Calculated properties

At the PBEsol at r²SCAN's lattice level, an Al atom occupying a Zn lattice site (Al_Zn) in InGaZnO₄ (P2/m, No. 10) (Ga and Zn ordered in rows, charge +1, Cs symmetry) shows a ⟨d(Al–O)⟩ over 4 O neighbors of the defect Al of 1.828 Å.
According to DFT (r2SCAN), an Al atom occupying a Si lattice site (Al_Si) in quartz (SiO₂) (P3₂21, No. 154) (charge -1, C2 symmetry) has a ⟨d(Al–O)⟩ over 4 O neighbors of the defect Al of 1.733 Å and a total spin magnetic moment of 0 μ_B.